{"compound": "trigonal MgCdZnTe3 (magnesium cadmium zinc telluride)", "space_group": "P3m1, no. 156", "system": "Cd_Te⁰ (next to 3 Mg and 1 Zn), 24 atoms per supercell, pure elements as reference", "method": "PET-OMAD-S (machine-learned potential)", "E_form [eV]": 3.46}
{"compound": "cubic Li2PtSb (lithium platinum antimonide)", "space_group": "F-43m, no. 216", "system": "Pb_Sb, 1 in every 8 substituted", "method": "DFT-PBE", "a-axis length [Å]": 6.376, "avg. dopant–NN distance (8 neighbors) [Å]": 2.825, "change in average atomic volume [%]": 0.998}
{"compound": "As2SSeBr2", "space_group": "P21/m", "method": "r²SCAN+D3(BJ)-ATM", "volume per atom [Å³ per atom]": 25.2}
{"compound": "tetragonal AgGaS2", "method": "DFT-PBEsol", "calculated direct band gap [eV]": 0.954, "experimental value": "band gap 2.73 eV (chalcopyrite, 300 K)"}
{"compound": "cubic Fe-Co compound Fe7Co", "space_group": "Im-3m, no. 229", "system": "Ni_Co, 1 in every 4 substituted", "method": "DFT-PBEsol", "density of states within about 0.4 eV of the Fermi energy [states/eV per atom]": 0.894, "spin polarisation in the vicinity of the Fermi level [%]": 13.98, "M_tot per cell [μ_B]": 70.56, "highest spin magnetic moment among all atomic sites [μ_B]": 2.372}
{"compound": "orthorhombic TiSnGe4Si2O16", "space_group": "Pmm2, no. 25", "method": "PBEsol+U", "remark": "doubtful: it includes the strain energy of another functional's geometry", "energy of mixing ΔE_mix (reference states: SnGe2SiO8 and TiGe2SiO8, both in space group Pmmn) [meV per atom]": 3.195}
{"compound": "tetragonal YSc2InN4 (yttrium scandium indium nitride)", "space_group": "I4/mmm, no. 139", "method": "DFT-PBEsol", "formation energy from the elements [eV atom⁻¹]": -1.40}
{"compound": "tetragonal LaAu2Si2 (lanthanum gold silicide)", "space_group": "I4/mmm, no. 139", "system": "In_Si, doped at 1 in 10, biaxially strained by -1% in the (001) plane", "method": "DFT-r2SCAN", "remark": "doubtful: it includes the strain energy of another functional's geometry", "substitution energy E_sub [eV]": 0.50}